First-principles data

crystal & symmetry & system & method & remark & result \\
\hline
the gas-phase reaction Al(iPr-amd)(C2H5)2 → Al(iPr-amd)(C2H5) + C2H5 & - & iPr-amd: N,N'-diisopropylacetamidinate & optB88-vdW//PBE0-D3(BJ) & not checked against measurements & reaction enthalpy at 298 K 314.4 kJ/mol \\
SeI$_{3}$ + I channel of gas-phase SeI$_{4}$ dissociation & - & - & ωB97M-V//ωB97X-D3(BJ) & not checked against measurements & BDE at 0 K 0.43 eV \\
alpha-quartz SiO2 & P3221 & Al on Si's site, net spin 2 μB at charge +1 and 1 μB at charge 0 & HISS & from an extrapolated curve; such barriers missed their lab check, and real ones can be far lower & classical hole trapping barrier from configuration-coordinate potential energy curves, defect charge 0 before capture 0.08 eV; Marcus hole-capture barrier, q = 0 0.10 eV \\
C & Fd-3m & in shear on (111) along [11-2], other stresses relaxed & GGA-PBEsol & - & true shear stress τ at γ = 34.1% 89.8 GPa \\
gaseous NbCl4(NHMe) & - & name: tetrachloro(methylamido)niobium & ωB97M-V//ωB97X-D3(BJ) & - & Nb 4d weight in the excess-electron MO of the relaxed anion 73 %; Cl 3p weight in the excess-electron MO of the relaxed anion 18 %; fraction of the excess-electron orbital not spanned by the occupied free-atom shells at the anion equilibrium geometry 6 %; r.m.s. radius of the attached electron's orbital in the geometry-optimised anion 1.6 Å \\
H interstitial near the amorphous SiO$_{2}$/amorphous InGaZnO$_{4}$ interface & - & within amorphous InGaZnO$_{4}$, 0.9 Å off interface 1, attached to 1 O in charge state q = +1, to 2 Ga in charge state q = -1 & HISS & one site in one model; the same calculation in HSE06 missed its lab check & effective correlation energy U for defect charge q = 0 -4.30 eV \\
GaMe3 adsorbed on chlorinated monoclinic HfO2(-111), with 2.3 terminal Cl and 6.9 bridging Cl per nm² & - & coverage 0.76 per nm², intact & r2SCAN+rVV10 & - & surface distortion energy 0.01 eV; molecular deformation energy on adsorption 0.03 eV; adsorbate-slab interaction energy, excluding deformation energies -0.55 eV; non-local van der Waals contribution to the adsorption energy -0.29 eV \\
In-Ga-O in the amorphous phase (In:Ga at. ratio 3:1) & - & O atom (bonded to 3 In; 2.67 Å from the defect) at an O vacancy holding one H (charge +1; as H on metal; the missing O was bonded to 3 In and 1 Ga; nearest metals Ga at 1.8 Å, In at 2.3 Å, In at 2.4 Å, In at 2.8 Å and In at 3.7 Å) & r2SCAN meta-GGA & not checked against measurements; a learned potential made the glass; without the cell's charged background, about 0.2 eV higher per unit of positive charge; with the core hole its sign may differ & initial-state O 1s core-level binding energy shift relative to the O average in the defect-free film -0.24 eV; initial-state ΔBE(O 1s) vs. the same atom without the defect 0.12 eV \\